DFT results

Q: What does r2SCANh give for BiAl2HgSbTe [Cm]?
A: The E_f is -0.18 eV atom⁻¹.

Q: What does DFT-r2SCAN give for GaV4S8 [F-43m]?
A: The mass per unit volume is 3.85 g/cm3, the formation energy ΔEcp relative to the most competing phases is -19 meV per atom, the E_coh is 4.61 eV atom⁻¹ and the density of states at the Fermi level is 0.21 per eV per atom.

Task: estimate the DFT-r2SCAN result for rock-salt lutetium monoselenide [Fm-3m].
Answer: mass per unit volume 9.57 g/cm3, formation energy ΔEcp relative to the most competing phases 48 meV per atom, E_coh 5.19 eV atom⁻¹ and density of states at the Fermi level 0.46 per eV per atom

Task: estimate the r2SCAN, from the Fermi surface result for SnGaPt2 [P6_3/mmc].
Answer: average Drude plasma frequency 5.83 eV

Task: estimate the HSE06, of the electrons alone, at long wavelengths result for Nb2Ta2AgLi3O12 [Pn-3].
Answer: birefringence 0.000 and optical refractive index 2.259

Q: What does DFT-r2SCAN give for the (130) face of AlCsS2 [C2/c]?
A: The specific surface energy is 0.20 J/m².

Task: estimate the G0W0 from r2SCAN result for GeNb2O6 [C2/c].
Answer: calculated smallest vertical QP gap minus fundamental QP gap (G₀W₀ without e–h interaction) 0.04 eV

Q: What does DFT-r2SCAN give for Co2MnSc [Fm-3m]?
A: The shear modulus μ is 72 GPa and the Young's modulus is 186 GPa.

Q: What does Boltzmann equation in the hybrid HSE06 give for Cd2AsI [I-42d] (temperature: 300)?
A: The average phonon broadening relative to mode frequency at 300 K from the BTE with the HSE06 hybrid functional is 10.80 %.

Q: What does r2SCAN+rVV10 give for AlGeSe3 [R-3]?
A: The mass per unit volume is 4.83 g/cm3, the formation energy ΔEcp relative to the most competing phases is 5 meV per atom and the E_coh is 3.81 eV atom⁻¹.

Task: estimate the DFT-r2SCAN result for PaMn2 [I4/mmm].
Answer: width of the photon-energy interval showing hyperbolic behaviour 0.00 eV, chroma 8, CIELAB L* 83, a* 3, b* value 7 and plasma energy (minimum over polarisation directions) 3.53 eV

Q: What does DFT-r2SCAN give for Si4TeO11 [R-3c]?
A: The mass per unit volume is 3.45 g/cm3, the formation energy ΔEcp relative to the most competing phases is 34 meV per atom and the E_coh is 5.73 eV atom⁻¹.

Task: estimate the DFT-r2SCAN result for SrMgTe2O6 [P2_1/c].
Answer: a-axis lattice thermal conductivity at 300 K (r2SCAN, phonon BTE) 1.01 W m⁻¹ K⁻¹, lattice thermal conductivity along the b axis at 300 K (BTE, r2SCAN) 0.98 W m⁻¹ K⁻¹, lattice thermal conductivity along the c axis at 300 K (BTE, r2SCAN) 1.53 W m⁻¹ K⁻¹, phonon mean free path at which the normalized cumulative κL reaches 0.5 (BTE with r2SCAN, T = 300 K) 6.8 nm, Tr(κL)/3 of the isotopically pure material at 300 K (BTE, r2SCAN functional) 1.18 W m⁻¹ K⁻¹ and relative weight of four-phonon processes in the scattering of heat-conducting phonons at 300 K (r2SCAN Boltzmann transport) 14.0 %

Q: What does DFT-r2SCAN give for the (511) face of CuNi3Fe2 [Cmmm]?
A: The electron work function is 4.64 eV.

Task: estimate the r2SCAN+rVV10 result for RuN3F2 [P-1].
Answer: mass per unit volume 3.38 g/cm3, formation energy ΔEcp relative to the most competing phases -62 meV per atom and E_coh 4.72 eV atom⁻¹

Q: What does HSE06 with spin-orbit coupling where it matters, averaged at 300 K, over all directions give for Cd3Te2S [P31m] (carriers: both)?
A: The average hole effective mass (HSE06) is 0.36 m₀.